Calculated properties

Compound & Symmetry & Functional & Result & lab value \\
\hline
Sc$_2$TaAlC$_2$ & P6$_3$/mmc & r2SCAN & crystallographic density D$_x$ 6.00 g/cm3; energy relative to the most stable decomposition products 23 meV/atom; energy of cohesion 6.52 eV/atom; density of states at the Fermi level 0.35 per eV per atom & - \\
Mg$_2$SeS & P-4m2 & r2SCAN & crystallographic density D$_x$ 2.71 g/cm3; energy relative to the most stable decomposition products 26 meV/atom; energy of cohesion 3.77 eV/atom & - \\
indium antimony telluride (In$_3$SbTe$_2$) & P-3m1 & r²SCAN+rVV10 & crystallographic density D$_x$ 6.92 g/cm3; energy relative to the most stable decomposition products 52 meV/atom; energy of cohesion 2.93 eV/atom; density of states at the Fermi level 0.24 per eV per atom & - \\
KPrPd$_6$O$_8$ & Pm-3 & r2SCAN & crystallographic density D$_x$ 7.87 g/cm3; energy relative to the most stable decomposition products -28 meV/atom & - \\
BaO$_3$ & P-42$_1$m & r²SCAN+rVV10 & crystallographic density D$_x$ 5.39 g/cm3; energy relative to the most stable decomposition products 114 meV/atom; energy of cohesion 4.22 eV/atom & - \\
thorianite (thorium(IV) oxide) & - & r2SCAN & crystallographic density D$_x$ 9.98 g/cm3; energy of cohesion 8.07 eV/atom & density = 10 g/cm³ (face-centred cubic), cohesive energy = 7.95 eV per atom (cubic, atomization enthalpy at 298 K, thermochemical cycle) \\
germanium(II) sulfide (GeS) & Pm & r²SCAN+rVV10 & crystallographic density D$_x$ 4.15 g/cm3; energy relative to the most stable decomposition products 40 meV/atom; energy of cohesion 3.83 eV/atom & GeS (Pnma): cohesive energy = 715 kJ/mol (heats of formation); GeS (amorphous): density = 3.31 g/cm³ \\
Fe$_2$AlN$_3$ & P3m1 & r²SCAN+rVV10 & crystallographic density D$_x$ 4.64 g/cm3; energy relative to the most stable decomposition products 46 meV/atom; energy of cohesion 5.30 eV/atom & - \\